| crystal | case | theory | internal C-O bond length of the adsorbate [angstrom] |
|---|---|---|---|
| CO adsorbed on Al-terminated RuAl(100) precovered with 11.2 CO per nm² | 1.07 nm² cell | rev-vdW-DF2 | 1.13 |
| Ir(CH₂CHCH₂)(CO)_ads on iridium (100) | - | rev-vdW-DF2 | 1.16 |